- Sr2PtBr8 (C2/m): r2SCAN+rVV10 principal EFG component Vzz at the Sr site -3.34 ×10²¹ V/m², asymmetry parameter η of the Sr EFG tensor 0.38, magnitude of CQ(Sr) 24.6 MHz, frequency of the uppermost Sr NQR line 4.06 MHz
- BaCuN (C2/c, No. 15): r²SCAN bulk elastic modulus 58 GPa
- Pd7Cu3 (C2/m, No. 12): r²SCAN unscreened plasma frequency 4.88 eV, r.m.s. Fermi speed 3.54 ×10⁵ m/s, resistivity–mean free path product (ρλ) 9.38 ×10⁻¹⁶ Ω m², smallest intraband plasma frequency 4.40 eV, largest principal plasma frequency 5.19 eV, resistivity–mean free path product along the best axis 8.06 ×10⁻¹⁶ Ω m²
- Tl2In2SnCl6 (C2/m, No. 12): r2SCAN+rVV10 theoretical band gap 2.12 eV
- C15 Laves phase GdRu2 (Fd-3m, No. 227): r²SCAN density of states at the Fermi level 0.98 per eV per atom
- Ag3MnCl2F6 (C2/m, No. 12): r2SCAN+U Mn–F nearest-neighbor distance 1.80 Å, Ag–F nearest-neighbor distance 2.43 Å, Ag–Cl nearest-neighbor distance 2.46 Å
- HfGa2Al (I4/mmm, No. 139): r²SCAN real part ε1 of the complex permittivity for 633 nm light 17, Im(ε) at 633 nm 19
- CsRbTcO4 (P21/m, No. 11): r²SCAN avg. Bader charge (Cs) 0.90 e, avg. Bader charge (Rb) 0.87 e, avg. Bader charge (Tc) 2.32 e, avg. Bader charge (O) -1.02 e
- C24H32FeN8O4 (P-1, No. 2): r2SCAN+rVV10 N 2p orbital occupancy per atom 3.3, occupied N 2p band center relative to the valence band maximum -5.81 eV, H 1s orbital occupancy per atom 0.7, occupied H 1s band center relative to the valence band maximum -7.06 eV, Fe 3d orbital occupancy per atom 6.1, occupied Fe 3d band center relative to the valence band maximum -3.07 eV
- Y3SeS2 (P-3m1, No. 164): r²SCAN bulk elastic modulus 94 GPa
- bismuth(III) telluride (C2/m, No. 12): r2SCAN+rVV10 occupied Te 5p band center relative to the valence band maximum -2.00 eV
- ordered InSb0.75As0.25 (P-43m, No. 215): HSE theoretical Eg^dir 0.23 eV, theoretical SOC-corrected band gap 0.00 eV